| formula | space group | case | theory | remark | result |
|---|---|---|---|---|---|
| Pd4LaSb | Cmmm | (110) surface plane, terminated by a half layer of Pd, with PdSb beneath and, on the other side, terminated by a half layer of Pd, with LaPd beneath | DFT (r2SCAN) | - | mean surface energy 1.24 J/m²; mean tensile surface stress averaged over directions 1.7 N/m |
| BaGe2As2 | P42mc | Sn substituting for As (Sn_As) | r2SCAN+rVV10 with HSE06 band edges | - | transition level above valence band (0/-1) 0.29 eV; transition level below conduction band (0/-1) 0.41 eV |
| CoY3 | Pnma | (010) surface plane, Y-terminated, with YCo beneath | DFT (r2SCAN) | - | work function 2.9 eV |
| monoclinic ZrO2 | P21/c | Sr substituting for Zr neighboring Ta substituting for Zr (Sr_Zr–Ta_Zr) | hybrid DFT (HSE06) | - | binding energy (positive if they attract) (Fermi level at mid-gap) 0.52 eV; binding energy (positive if they attract) (Fermi level at the conduction band's bottom) 0.17 eV |
| Fe6ScGe4 | R-3m | neutral vacancy on the Fe sublattice (V_Fe), Fe-rich | DFT (r2SCAN) | - | defect formation energy 1.1 eV |
| 2H-WS2 | - | Al substituting for W (Al_W), in the growth that favours it most | r2SCAN+rVV10 with HSE06 band edges | further charges may be stable | formation energy with Fermi level at valence band top (charge +1) 3.69 eV; formation energy with Fermi level at valence band top (charge 0) 3.35 eV; formation energy with Fermi level at valence band top (charge -1) 3.73 eV |
| Fe2MnGe2 | Pmma | (100) surface plane, terminated by a half layer of MnFe, with FeGe2 beneath | DFT (r2SCAN) | - | moment within spheres of topmost atoms (Mn) 4.01 μB; moment within spheres of topmost atoms (Fe) 2.86 μB |
| NaPb3 | Pm-3m | (110) surface, ending in 2 Pb over NaPb | DFT (r2SCAN) | - | work function 3.9 eV |